When CdCo₃S₄ (P4̄3m) is calculated with HSE06 hybrid DFT, the calculated minimum vertical gap between the valence and conduction bands is 3.05 eV.
We ran HSE06 hybrid DFT on Sr₂O(O₃) (Cm) and found that its calculated minimum vertical gap between the valence and conduction bands is 4.86 eV and its calculated E_gap with SO coupling is 4.69 eV.
We ran HSE06 hybrid DFT on LiI (Fm3̄m) and found that its calculated minimum vertical gap between the valence and conduction bands is 5.27 eV. Experimentally, it has a band gap of 6.1 eV (NaCl structure).
When CaMn₃O₄ (Pmn2₁) is calculated with HSE06 hybrid DFT, the calculated minimum vertical gap between the valence and conduction bands is 2.27 eV, the ρ is 3.95 g/cm^3 and the formation energy with respect to competing phases is 35 meV per atom.
When Mg₃Mo₂H₁₈ (P3̄) is calculated with r2SCANh, the calculated minimum vertical gap between the valence and conduction bands is 5.09 eV, the ρ is 2.55 g/cm^3 and the formation energy with respect to competing phases is -25 meV per atom.
When AgRuTaO₅ (P3) is calculated with r2SCAN meta-GGA, the calculated minimum vertical gap between the valence and conduction bands is 0.15 eV.
When GdIrO₃ (P2₁/c) is calculated with r2SCAN meta-GGA, the calculated minimum vertical gap between the valence and conduction bands is 2.15 eV.
When Ni₂FeF₇ (P2₁2₁2) is calculated with r2SCAN+U, the calculated minimum vertical gap between the valence and conduction bands is 3.02 eV.